Relaxed structures from a DFT study of an O vacancy near the interface of SiO2 on the polar faces of 4H-SiC (model 3)

They can include metastable forms and reference structures, such as a clean host or a free molecule. Learned potentials proposed many of the starting structures, and made any amorphous part.

A reaction's end (C91H10O62Si119), relaxed in r2SCAN:
282
Lattice="11.0972 0 0 -0.4268 11.089 0 -0.2774 0.1456 26.3739" pbc="T T T"
C 3.305 7.471 0.543
C 8.045 0.775 0.616
C 4.128 4.488 0.619
C 8.517 8.887 0.607
C 0.052 0.076 0.668
C 5.028 1.529 0.71
C 10.149 3.014 0.718
C 7.136 3.751 0.669
C 1.171 5.212 0.734
C 6.326 6.703 0.743
C 0.357 8.146 0.723
C 5.502 9.659 0.662
C 1.994 2.212 0.82
C 9.31 5.933 0.805
C 2.416 10.417 0.785
Si 9.778 1.265 1.23
Si 10.216 9.426 1.245
Si 6.748 2.007 1.292
Si 3.739 2.757 1.282
Si 8.854 4.221 1.319
Si 5.859 4.975 1.297
Si 2.879 5.734 1.253
Si -0.091 6.44 1.348
Si 8.044 7.185 1.329
Si 5.03 7.943 1.271
Si 2.044 8.652 1.307
Si 7.219 10.138 1.265
Si 4.19 10.889 1.271
Si 0.738 3.503 1.356
Si 1.628 0.535 1.599
C 9.739 1.269 3.165
C 6.74 2.008 3.182
C 3.738 2.759 3.188
C 0.752 3.5 3.238
C 8.861 4.222 3.211
C 5.868 4.972 3.186
C 2.894 5.728 3.164
C -0.087 6.454 3.23
C 8.023 7.197 3.21
C 5.018 7.935 3.171
C 2.048 8.66 3.208
C 10.169 9.414 3.172
C 7.189 10.141 3.165
C 4.171 10.881 3.182
C 1.617 0.533 3.387
Si 6.319 0.278 3.805
Si 8.45 2.494 3.82
Si 5.453 3.246 3.817
Si 2.467 4 3.828
Si 7.585 5.463 3.825
Si 4.594 6.211 3.815
Si 1.619 6.942 3.844
Si 9.732 7.694 3.835
Si 6.736 8.424 3.813
Si 3.748 9.161 3.831
Si 8.89 10.639 3.816
Si 3.349 1.038 3.875
Si 0.316 1.785 3.886
Si 10.569 4.733 3.853
Si 0.76 9.871 3.885
C 6.314 0.281 5.709
C 8.447 2.502 5.721
C 5.456 3.248 5.714
C 2.47 3.997 5.728
C 10.578 4.737 5.745
C 7.586 5.468 5.721
C 4.596 6.21 5.714
C 1.619 6.947 5.741
C 9.727 7.694 5.736
C 6.729 8.422 5.714
C 3.744 9.165 5.731
C 8.879 10.637 5.723
C 3.335 1.036 5.759
C 0.328 1.781 5.767
C 0.76 9.889 5.774
Si 6.735 2.01 6.333
Si 8.87 4.236 6.345
Si 5.875 4.978 6.339
Si 8.016 7.196 6.345
Si 7.168 10.14 6.344
Si 1.615 0.541 6.381
Si 9.721 1.273 6.362
Si 3.75 2.767 6.357
Si 0.764 3.509 6.372
Si 2.895 5.719 6.362
Si -0.089 6.464 6.368
Si 5.022 7.931 6.351
Si 2.044 8.665 6.384
Si 10.148 9.408 6.384
Si 4.182 10.884 6.361
C 9.723 1.272 8.243
C 6.729 2.01 8.219
C 3.741 2.767 8.24
C 8.877 4.242 8.228
C 5.869 4.981 8.226
C 8.021 7.199 8.234
C 5.018 7.93 8.244
C 7.166 10.135 8.239
C 4.173 10.885 8.247
C 1.611 0.546 8.279
C 0.767 3.508 8.263
C 2.889 5.721 8.255
C -0.085 6.472 8.263
C 2.04 8.672 8.279
C 10.151 9.415 8.282
Si 7.162 3.747 8.826
Si 10.995 0.051 8.916
Si 8.016 0.775 8.851
Si 5.012 1.53 8.859
Si 2.046 2.276 8.905
Si 10.152 2.997 8.864
Si 4.159 4.485 8.878
Si 1.186 5.236 8.901
Si 9.305 5.975 8.869
Si 6.315 6.708 8.857
Si 3.313 7.437 8.908
Si 0.334 8.193 8.931
Si 8.45 8.912 8.906
Si 5.454 9.653 8.872
Si 2.465 10.398 8.901
C 8.007 0.767 10.727
C 5 1.532 10.746
C 10.152 2.99 10.746
C 7.165 3.752 10.692
C 6.322 6.713 10.738
C -0.11 0.062 10.831
C 2.048 2.286 10.817
C 4.15 4.487 10.774
C 1.18 5.241 10.804
C 9.32 5.982 10.758
C 3.303 7.433 10.822
C 8.458 8.905 10.826
C 5.449 9.648 10.762
C 2.461 10.406 10.799
C 0.338 8.21 10.857
Si 6.726 2.019 11.278
Si 8.883 4.245 11.304
Si 5.878 4.984 11.303
Si 1.61 0.558 11.43
Si 9.671 1.29 11.42
Si 0.743 3.515 11.404
Si 8.026 7.159 11.431
Si 5.028 7.917 11.387
Si 7.159 10.138 11.387
Si 4.177 10.89 11.383
Si 3.765 2.776 11.458
Si 2.877 5.702 11.467
Si -0.084 6.478 11.456
Si 2.053 8.698 11.48
Si 10.15 9.438 11.51
C 6.72 2.002 13.089
C 8.909 4.259 13.129
C 5.859 4.991 13.122
C 1.609 0.592 13.316
C 9.617 1.305 13.349
C 0.713 3.524 13.288
C 5.031 7.885 13.266
C 7.142 10.118 13.269
C 4.195 10.889 13.269
C 3.796 2.783 13.444
C 2.871 5.682 13.433
C -0.061 6.491 13.38
C 8.029 7.116 13.363
C 2.083 8.728 13.417
C 10.151 9.467 13.481
Si 6.325 0.343 13.779
Si 0.243 1.801 13.837
Si 6.742 8.359 13.848
Si 3.363 1.025 13.913
Si 8.287 2.659 13.857
Si 5.652 3.304 13.887
Si 10.515 4.763 13.887
Si 7.54 5.27 13.88
Si 4.639 6.142 13.871
Si 2.394 3.92 14.035
Si 1.653 7.003 14.023
Si 9.717 7.688 14.015
Si 3.856 9.168 13.956
Si 8.775 10.675 14.012
Si 0.804 9.996 14.058
C 7.166 3.734 15.109
O 6.441 0.584 15.397
O 3.424 0.833 15.539
O 0.097 1.877 15.452
O 10.207 4.823 15.522
O 4.864 5.929 15.488
H 9.704 7.652 15.499
O 6.702 8.263 15.477
O 4.221 9.161 15.591
O 2.063 3.643 15.671
O 1.775 7.215 15.66
O 1.002 10.243 15.707
O 8.445 10.726 15.652
H 7.17 3.727 16.196
Si 1.027 2.654 16.515
Si 5.541 8.763 16.492
Si 7.093 11.141 16.48
Si 2.389 0.162 16.584
Si 10.515 4.878 17.109
Si 4.7 6.059 17.085
Si 1.858 6.765 17.207
O 1.711 1.447 17.331
O 6.283 9.97 17.283
O 7.862 1.22 17.532
O 0.033 3.437 17.52
O 0.572 5.9 17.486
O 3.159 5.87 17.478
O 5.181 7.556 17.503
O 2.68 10.507 17.816
O 5.486 4.906 17.878
O 9.333 5.444 18.064
O 1.835 7.868 18.397
Si 7.539 1.694 19.029
O 6.979 3.21 19.076
Si 5.69 4.158 19.297
Si 2.549 10.547 19.425
Si 9.603 6.22 19.49
O 10.548 7.562 19.476
O 6.433 0.722 19.733
O 4.414 3.247 19.735
Si 0.938 8.164 19.718
O 8.908 1.637 19.889
O 1.141 9.796 19.883
O 2.976 0.97 20.021
O 8.158 6.715 19.977
O 3.802 9.666 19.955
O 5.984 5.28 20.432
O 5.903 7.963 20.397
O 10.274 5.11 20.471
Si 3.733 2.199 20.783
Si 6.772 6.656 20.79
Si 4.801 8.969 21.019
O 1.452 7.574 21.151
Si 6.171 0.649 21.347
Si 8.946 1.631 21.51
O 4.86 1.509 21.717
H 0.264 10.014 21.655
O 2.735 3.003 21.764
O 5.561 10.186 21.785
O 9.82 0.372 21.996
O 7.428 1.382 22.04
O 9.507 3.049 22.02
Si 10.246 4.481 21.964
O 3.907 8.06 22.003
O 2.864 5.627 22.078
Si 2.574 7.204 22.264
O 7.109 6.676 22.376
O -0.244 9.611 22.379
O 0.628 4.311 22.565
Si 2.232 4.249 22.661
O 9.457 5.532 22.892
H 0.346 9.042 22.889
Si 8.113 6.144 23.522
Si 9.68 10.88 23.495
O 2.11 7.571 23.817
O 0.372 0.508 24.026
O 2.655 4.183 24.232
O 8.898 0.573 24.34
O 9.427 9.476 24.29
O 7.403 5.066 24.448
O 7.394 2.527 24.645
O 8.554 7.251 24.591
O 4.108 9.016 24.62
O 6.712 8.985 24.647
O 6.179 0.223 24.698
O 5.172 3.845 24.675
O 4.147 6.306 24.733
Si 3.276 7.667 25.019
Si 7.578 1.007 25.114
Si 3.904 4.731 25.126
Si 8.244 8.747 25.117
Si 6.707 3.85 25.195
Si 5.407 9.793 25.192
Si 0.886 0.574 25.528
O 1.759 10.64 25.721
O 1.456 2.104 25.763
H 4.732 1.671 25.987
H 9.909 3.207 25.994
H 0.836 5.332 26.01
H 6.078 6.834 26.022
H 0.104 8.254 25.999
H 9.063 6.073 26.092

A reaction's end (C91H10O62Si119), relaxed in r2SCAN:
282
Lattice="11.0972 0 0 -0.4268 11.089 0 -0.2774 0.1456 26.3739" pbc="T T T"
C 3.298 7.466 0.543
C 8.038 0.77 0.615
C 4.121 4.483 0.618
C 8.509 8.882 0.607
C 0.045 0.07 0.667
C 5.021 1.524 0.709
C 10.142 3.009 0.717
C 7.129 3.746 0.669
C 1.163 5.207 0.734
C 6.319 6.698 0.743
C 0.349 8.141 0.723
C 5.495 9.654 0.662
C 1.987 2.207 0.819
C 9.303 5.928 0.805
C 2.409 10.412 0.785
Si 9.771 1.259 1.23
Si 10.209 9.421 1.244
Si 6.741 2.002 1.291
Si 3.731 2.752 1.281
Si 8.847 4.216 1.319
Si 5.852 4.97 1.297
Si 2.872 5.729 1.252
Si -0.099 6.435 1.348
Si 8.037 7.18 1.329
Si 5.023 7.938 1.27
Si 2.037 8.647 1.307
Si 7.211 10.133 1.264
Si 4.183 10.884 1.271
Si 0.731 3.498 1.356
Si 1.621 0.53 1.598
C 9.732 1.264 3.165
C 6.733 2.003 3.181
C 3.731 2.754 3.188
C 0.745 3.495 3.237
C 8.854 4.216 3.21
C 5.861 4.966 3.185
C 2.887 5.723 3.164
C -0.094 6.449 3.23
C 8.015 7.192 3.21
C 5.01 7.93 3.17
C 2.041 8.655 3.207
C 10.162 9.409 3.172
C 7.182 10.136 3.164
C 4.164 10.876 3.181
C 1.61 0.528 3.386
Si 6.312 0.273 3.805
Si 8.443 2.489 3.82
Si 5.446 3.24 3.816
Si 2.46 3.995 3.827
Si 7.578 5.458 3.825
Si 4.587 6.206 3.814
Si 1.612 6.937 3.844
Si 9.724 7.689 3.835
Si 6.729 8.419 3.813
Si 3.74 9.156 3.831
Si 8.883 10.633 3.815
Si 3.342 1.033 3.874
Si 0.308 1.781 3.886
Si 10.562 4.729 3.852
Si 0.752 9.866 3.885
C 6.306 0.276 5.709
C 8.44 2.497 5.72
C 5.448 3.243 5.713
C 2.463 3.992 5.728
C 10.57 4.732 5.745
C 7.578 5.463 5.721
C 4.588 6.205 5.714
C 1.612 6.942 5.741
C 9.72 7.689 5.736
C 6.721 8.418 5.714
C 3.736 9.16 5.731
C 8.872 10.632 5.723
C 3.328 1.031 5.758
C 0.32 1.776 5.767
C 0.752 9.884 5.773
Si 6.728 2.005 6.333
Si 8.863 4.231 6.345
Si 5.867 4.973 6.338
Si 8.009 7.192 6.344
Si 7.16 10.135 6.344
Si 1.607 0.537 6.38
Si 9.714 1.268 6.362
Si 3.743 2.762 6.357
Si 0.756 3.504 6.372
Si 2.888 5.714 6.362
Si -0.097 6.459 6.368
Si 5.014 7.926 6.351
Si 2.037 8.66 6.384
Si 10.141 9.404 6.384
Si 4.175 10.879 6.36
C 9.715 1.267 8.243
C 6.721 2.006 8.219
C 3.733 2.762 8.24
C 8.87 4.237 8.228
C 5.862 4.976 8.226
C 8.013 7.195 8.234
C 5.01 7.925 8.244
C 7.158 10.131 8.238
C 4.165 10.881 8.247
C 1.603 0.541 8.279
C 0.759 3.503 8.263
C 2.882 5.717 8.254
C -0.092 6.468 8.263
C 2.033 8.668 8.279
C 10.143 9.41 8.282
Si 7.154 3.742 8.826
Si 8.008 0.77 8.851
Si 5.004 1.526 8.859
Si 2.039 2.272 8.905
Si 10.144 2.992 8.864
Si 4.151 4.48 8.877
Si 1.178 5.231 8.9
Si 9.297 5.971 8.868
Si 6.307 6.704 8.856
Si 3.306 7.432 8.908
Si 0.327 8.189 8.93
Si 8.442 8.907 8.906
Si 5.447 9.648 8.871
Si 2.458 10.393 8.901
Si 10.561 11.136 8.916
C 7.999 0.762 10.727
C 4.992 1.528 10.745
C 10.144 2.986 10.746
C 7.157 3.748 10.692
C 6.314 6.708 10.738
C 2.04 2.281 10.817
C 4.142 4.483 10.774
C 1.172 5.237 10.804
C 9.313 5.977 10.757
C 3.296 7.429 10.822
C 8.45 8.9 10.826
C 5.441 9.643 10.762
C 2.453 10.401 10.799
C 10.552 11.147 10.831
C 0.331 8.205 10.856
Si 6.719 2.015 11.278
Si 8.875 4.24 11.304
Si 5.87 4.98 11.303
Si 1.602 0.553 11.43
Si 9.663 1.286 11.42
Si 0.735 3.511 11.404
Si 8.018 7.154 11.431
Si 5.02 7.913 11.387
Si 7.151 10.134 11.387
Si 4.169 10.886 11.383
Si 3.757 2.772 11.458
Si 2.869 5.698 11.467
Si -0.092 6.473 11.456
Si 2.045 8.694 11.48
Si 10.142 9.433 11.509
C 6.712 1.998 13.089
C 8.9 4.255 13.129
C 5.851 4.987 13.122
C 1.6 0.588 13.316
C 9.609 1.301 13.349
C 0.705 3.52 13.288
C 5.023 7.881 13.266
C 7.134 10.114 13.269
C 4.187 10.885 13.269
C 3.788 2.779 13.444
C 2.863 5.678 13.433
C -0.069 6.487 13.38
C 8.021 7.112 13.363
C 2.075 8.725 13.416
C 10.143 9.463 13.481
Si 6.317 0.339 13.779
Si 0.235 1.797 13.838
Si 6.734 8.355 13.848
Si 3.355 1.022 13.913
Si 8.279 2.655 13.857
Si 5.643 3.3 13.887
Si 10.507 4.759 13.887
Si 7.531 5.266 13.88
Si 4.63 6.138 13.871
Si 2.386 3.916 14.034
Si 1.645 6.999 14.022
Si 9.709 7.684 14.015
Si 3.848 9.164 13.956
Si 8.767 10.671 14.012
Si 0.796 9.992 14.058
C 7.158 3.73 15.109
O 6.433 0.58 15.397
O 3.415 0.829 15.539
O 0.089 1.873 15.452
O 10.197 4.819 15.522
O 4.856 5.926 15.488
H 9.696 7.648 15.499
O 6.694 8.259 15.477
O 4.213 9.157 15.59
O 2.054 3.639 15.671
O 1.768 7.213 15.659
O 0.993 10.239 15.707
O 8.437 10.722 15.652
H 7.162 3.723 16.195
Si 1.019 2.651 16.515
Si 5.533 8.759 16.492
Si 7.086 11.137 16.48
Si 2.38 0.159 16.584
Si 10.506 4.875 17.108
Si 4.691 6.055 17.085
Si 1.849 6.762 17.207
O 1.702 1.444 17.331
O 6.275 9.966 17.283
O 7.855 1.215 17.532
O 0.024 3.435 17.52
O 0.562 5.899 17.484
O 3.15 5.866 17.477
O 5.171 7.552 17.503
O 2.671 10.504 17.816
O 5.477 4.902 17.878
O 9.324 5.441 18.064
O 1.827 7.865 18.397
Si 7.531 1.69 19.029
O 6.971 3.206 19.075
Si 5.681 4.154 19.297
Si 2.541 10.543 19.425
Si 9.596 6.215 19.49
O 10.54 7.558 19.476
O 6.425 0.719 19.733
O 4.406 3.243 19.735
Si 0.93 8.159 19.718
O 8.9 1.635 19.89
O 1.133 9.792 19.884
O 2.968 0.966 20.02
O 8.152 6.709 19.982
O 3.795 9.662 19.954
O 5.976 5.276 20.431
O 5.896 7.959 20.397
O 10.269 5.105 20.469
Si 3.725 2.194 20.783
Si 6.764 6.651 20.791
Si 4.794 8.964 21.018
O 1.444 7.569 21.151
Si 6.163 0.645 21.347
Si 8.938 1.629 21.51
H 0.247 10.005 21.647
O 4.851 1.505 21.717
O 2.727 2.999 21.764
O 5.553 10.182 21.785
O 9.814 0.371 21.995
O 7.42 1.378 22.04
O 9.498 3.048 22.02
Si 10.239 4.478 21.962
O 3.899 8.055 22.002
O 2.856 5.623 22.079
Si 2.566 7.2 22.263
O 7.098 6.671 22.378
O -0.26 9.603 22.372
O 0.62 4.307 22.566
Si 2.224 4.245 22.661
O 9.45 5.533 22.886
H 0.329 9.033 22.882
Si 8.106 6.14 23.521
Si 9.673 10.875 23.494
O 2.103 7.567 23.816
O 0.367 0.499 24.025
O 2.648 4.178 24.231
O 8.892 0.57 24.339
O 9.42 9.472 24.291
O 7.403 5.059 24.448
O 7.386 2.521 24.645
O 8.547 7.247 24.59
O 4.1 9.011 24.619
O 6.704 8.98 24.646
O 6.172 0.218 24.697
O 5.166 3.844 24.674
O 4.139 6.302 24.733
Si 3.269 7.663 25.018
Si 7.571 1.001 25.114
Si 3.897 4.727 25.125
Si 8.236 8.742 25.117
Si 6.701 3.845 25.195
Si 5.4 9.788 25.191
Si 0.879 0.568 25.527
O 1.753 10.636 25.721
O 1.447 2.1 25.762
H 4.725 1.666 25.987
H 9.903 3.201 25.993
H 0.829 5.326 26.009
H 6.071 6.829 26.022
H 0.097 8.249 25.999
H 9.056 6.067 26.091

A reaction's end (C91H10O62Si119), relaxed in r2SCAN:
282
Lattice="11.0972 0 0 -0.4268 11.089 0 -0.2774 0.1456 26.3739" pbc="T T T"
C 4.141 4.51 0.618
C 3.33 7.508 0.58
C 0.056 0.069 0.728
C 8.045 0.829 0.683
C 5.047 1.558 0.722
C 10.152 3.043 0.734
C 7.155 3.803 0.678
C 1.18 5.247 0.746
C 5.541 9.694 0.703
C 1.979 2.205 0.761
C 9.31 5.997 0.803
C 6.344 6.748 0.776
C 0.375 8.196 0.809
C 2.445 10.434 0.838
C 8.514 8.989 0.907
Si 9.793 1.292 1.273
Si 6.754 2.063 1.325
Si 3.734 2.773 1.259
Si 0.749 3.523 1.341
Si 8.87 4.274 1.332
Si 5.87 5.017 1.312
Si 2.894 5.763 1.266
Si 5.051 7.979 1.31
Si 4.215 10.918 1.3
Si -0.084 6.481 1.368
Si 8.054 7.241 1.391
Si 2.069 8.678 1.372
Si 10.236 9.457 1.388
Si 7.214 10.209 1.395
Si 1.643 0.559 1.616
C 9.752 1.295 3.201
C 6.746 2.048 3.212
C 3.74 2.781 3.181
C 0.768 3.519 3.234
C 8.874 4.255 3.225
C 5.878 5.001 3.203
C 2.907 5.752 3.181
C 5.035 7.966 3.208
C 4.188 10.911 3.212
C -0.077 6.478 3.255
C 8.033 7.22 3.268
C 2.069 8.685 3.262
C 10.198 9.444 3.279
C 7.183 10.194 3.264
C 1.633 0.559 3.407
Si 8.461 2.527 3.845
Si 5.455 3.278 3.831
Si 2.478 4.023 3.836
Si 4.605 6.238 3.838
Si 6.32 0.321 3.864
Si 3.36 1.066 3.895
Si 0.332 1.81 3.909
Si 10.585 4.756 3.867
Si 7.595 5.489 3.858
Si 1.632 6.964 3.873
Si 9.746 7.714 3.888
Si 6.748 8.453 3.865
Si 3.766 9.19 3.872
Si 0.786 9.9 3.944
Si 8.903 10.67 3.881
C 8.457 2.524 5.745
C 5.461 3.271 5.731
C 2.481 4.016 5.741
C 4.607 6.232 5.737
C 6.319 0.312 5.756
C 3.346 1.06 5.781
C 0.34 1.801 5.791
C 10.591 4.754 5.762
C 7.596 5.485 5.752
C 1.632 6.966 5.768
C 9.742 7.71 5.78
C 6.741 8.444 5.758
C 3.76 9.189 5.767
C 0.781 9.915 5.821
C 8.892 10.662 5.774
Si 1.629 0.566 6.414
Si 9.734 1.297 6.395
Si 6.743 2.037 6.364
Si 3.759 2.788 6.38
Si 0.777 3.527 6.393
Si 8.883 4.255 6.37
Si 5.884 4.997 6.363
Si 2.907 5.736 6.383
Si -0.075 6.479 6.397
Si 8.028 7.214 6.378
Si 5.034 7.952 6.383
Si 2.061 8.684 6.418
Si 10.165 9.429 6.422
Si 7.177 10.165 6.383
Si 4.19 10.909 6.396
C 6.739 2.029 8.247
C 5.88 4.995 8.248
C 1.623 0.564 8.31
C 9.735 1.29 8.272
C 3.752 2.782 8.263
C 0.78 3.522 8.283
C 8.891 4.256 8.252
C 2.9 5.734 8.275
C -0.072 6.486 8.287
C 8.033 7.213 8.262
C 5.028 7.945 8.271
C 2.053 8.687 8.308
C 10.165 9.43 8.315
C 7.177 10.152 8.271
C 4.18 10.903 8.278
Si 7.174 3.761 8.85
Si -0.089 0.067 8.946
Si 8.027 0.792 8.879
Si 5.022 1.546 8.889
Si 2.058 2.292 8.932
Si 10.165 3.011 8.889
Si 4.17 4.498 8.899
Si 1.196 5.248 8.92
Si 9.318 5.988 8.891
Si 6.326 6.722 8.878
Si 3.323 7.449 8.931
Si 8.462 8.926 8.932
Si 5.464 9.67 8.896
Si 2.476 10.412 8.932
Si 0.348 8.205 8.958
C 7.176 3.758 10.714
C 8.019 0.777 10.754
C 5.01 1.541 10.776
C 2.06 2.295 10.843
C 10.164 2.997 10.769
C 4.159 4.496 10.792
C 1.185 5.247 10.818
C 9.333 5.988 10.775
C 6.333 6.722 10.754
C 3.312 7.442 10.838
C 8.471 8.913 10.847
C 5.46 9.662 10.78
C 2.472 10.414 10.829
C -0.097 0.072 10.859
C 0.352 8.216 10.881
Si 6.737 2.025 11.308
Si 8.895 4.252 11.323
Si 5.89 4.991 11.315
Si 9.683 1.298 11.448
Si 0.753 3.522 11.427
Si 8.04 7.165 11.443
Si 5.039 7.931 11.391
Si 7.17 10.145 11.406
Si 4.188 10.896 11.415
Si 1.623 0.567 11.46
Si 3.776 2.786 11.485
Si 2.877 5.71 11.474
Si -0.074 6.484 11.477
Si 2.066 8.705 11.508
Si 10.165 9.444 11.532
C 6.729 1.999 13.122
C 8.919 4.261 13.143
C 5.87 4.994 13.131
C 1.623 0.598 13.345
C 0.722 3.526 13.309
C 5.044 7.896 13.257
C 7.155 10.115 13.283
C 4.207 10.886 13.306
C 9.628 1.305 13.38
C 2.863 5.688 13.421
C -0.053 6.493 13.4
C 8.045 7.115 13.364
C 2.096 8.731 13.448
C 3.807 2.789 13.47
C 10.17 9.467 13.497
Si 6.34 0.335 13.808
Si 4.628 6.157 13.821
Si 6.756 8.351 13.847
Si 3.378 1.029 13.945
Si 0.256 1.804 13.866
Si 8.299 2.663 13.879
Si 5.662 3.312 13.91
Si 10.523 4.765 13.903
Si 7.55 5.276 13.889
Si 1.657 7.006 14.048
Si 9.726 7.689 14.029
Si 3.873 9.157 13.991
Si 8.792 10.663 14.025
Si 2.404 3.928 14.05
Si 0.82 10.001 14.088
C 7.183 3.743 15.121
O 6.464 0.533 15.431
O 4.771 5.998 15.425
O 0.116 1.884 15.48
O 10.209 4.816 15.535
H 9.704 7.651 15.512
O 6.733 8.211 15.47
O 3.443 0.834 15.57
O 4.25 9.087 15.629
O 2.073 3.661 15.69
O 1.764 7.217 15.689
O 1.018 10.254 15.738
O 8.47 10.656 15.662
H 7.186 3.734 16.205
Si 1.045 2.667 16.54
Si 5.577 8.654 16.513
Si 7.116 11.049 16.492
Si 2.406 0.171 16.622
Si 4.654 5.961 17.012
Si 10.509 4.881 17.121
Si 1.832 6.787 17.249
O 6.311 9.875 17.301
O 1.734 1.466 17.36
O 7.924 1.123 17.535
O 0.045 3.45 17.542
O 5.275 4.534 17.453
O 0.54 5.924 17.507
O 3.138 5.901 17.517
O 5.285 7.394 17.502
O 2.698 10.515 17.85
O 9.309 5.441 18.06
O 1.791 7.851 18.47
O 6.9 3.15 18.93
Si 7.552 1.672 18.985
Si 5.526 3.999 18.957
Si 9.557 6.273 19.459
O 10.453 7.648 19.456
Si 2.565 10.49 19.463
O 4.339 3.101 19.587
O 6.515 0.672 19.741
O 5.649 5.397 19.739
Si 0.862 8.197 19.767
O 8.917 1.763 19.854
O 8.072 6.675 19.932
O 3.847 9.595 19.93
O 1.141 9.801 19.895
O 3.008 0.882 20.131
O 10.331 5.242 20.459
Si 6.618 6.367 20.568
O 5.859 7.796 20.65
Si 3.764 2.159 20.784
Si 4.773 8.913 21.076
O 1.289 7.604 21.236
Si 6.239 0.611 21.348
Si 8.968 1.833 21.461
O 4.977 1.563 21.689
O 2.815 3.049 21.753
O 5.562 10.157 21.793
O 9.263 3.332 21.945
Si 10.253 4.606 21.939
O 6.912 5.382 21.862
O 7.559 1.253 22.049
O 10.146 0.924 22.078
O 2.763 5.695 22.119
O 3.761 8.149 22.063
Si 2.445 7.273 22.331
O 0.605 4.245 22.545
Si 2.231 4.261 22.654
O 9.479 5.664 22.898
O 7.591 7.441 22.925
O 8.879 9.721 22.925
Si 7.87 5.858 23.069
Si 9.545 11.117 23.397
Si 8.144 8.615 23.842
O 2.083 7.605 23.919
O -0.097 11.068 24.098
O 2.687 4.175 24.223
H 10.08 7.684 24.277
O 8.983 0.575 24.544
O 7.489 5.217 24.497
O 6.258 0.23 24.719
O 7.457 2.583 24.667
O 5.242 3.929 24.661
O 4.152 6.331 24.745
O 4.235 8.99 24.653
O 6.886 9.043 24.747
O 9.326 7.998 24.79
Si 3.928 4.756 25.12
Si 3.302 7.701 25.058
Si 7.594 1.065 25.206
Si 6.77 3.937 25.203
Si 5.511 9.795 25.24
Si 0.862 0.411 25.558
O 1.399 1.985 25.709
O 1.79 10.565 25.775
H 4.766 1.685 25.998
H 9.906 3.218 26.009
H 0.849 5.38 26.021
H 9.031 6.17 26.085
H 6.119 6.896 26.055
H 0.11 8.36 26.09
H 8.281 9.169 26.207
